Task: estimate the GW (G0W0 from PBEsol) result for orthorhombic LaYO3 [Pnma] (+2.4% biaxial strain in the (001) plane, other dimensions held).
Answer: calculated smallest valence-to-conduction band gap at the same k-point 7.053 eV